Computed values

We ran r2SCAN on LiAgScAlS4 in I-4 and found that its single-crystal elastic constant C13 is 44.75 GPa, its single-crystal elastic constant C33 is 63.05 GPa, its single-crystal elastic constant C44 is 20.17 GPa, its Poisson's ratio (Hill) is 0.363, its longitudinal wave velocity of the polycrystalline aggregate is 4.921 km s⁻¹ and its transverse elastic wave velocity in the polycrystal is 2.284 km s⁻¹. We ran PBEsol on Ba5Bi2OS in P4/mmm and found that its single-crystal elastic constant C13 is 20.56 GPa, its single-crystal elastic constant C33 is 70.51 GPa, its single-crystal elastic constant C44 is 17.46 GPa, its Poisson's ratio (Hill) is 0.259, its longitudinal wave velocity of the polycrystalline aggregate is 3.318 km s⁻¹ and its transverse elastic wave velocity in the polycrystal is 1.892 km s⁻¹. We ran rVV10 on TiVPb2S8 in P-3m1 and found that its single-crystal elastic constant C13 is 19.89 GPa, its single-crystal elastic constant C33 is 41.16 GPa, its single-crystal elastic constant C44 is 5.63 GPa, its largest single-site spin moment (m_max) is 1.301 Bohr magnetons and its Poisson's ratio (Hill) is 0.336. We ran r2SCAN on Zr3Pt4P4 in I-42m and found that its single-crystal elastic constant C13 is 107.9 GPa, its single-crystal elastic constant C33 is 164.0 GPa, its single-crystal elastic constant C44 is 52.36 GPa, its Poisson's ratio (Hill) is 0.356, its longitudinal wave velocity of the polycrystalline aggregate is 4.463 km s⁻¹ and its transverse elastic wave velocity in the polycrystal is 2.111 km s⁻¹.